When the (11-20) RbSnInCl6 surface (space group P312) (14.1 Å film) is calculated with DFT-PBEsol, the E_vac − E_CBM is 3.73 eV.
We ran DFT-HSE06 on a sheet of ZrNCl and found that its E_vac − E_CBM is 4.29 eV.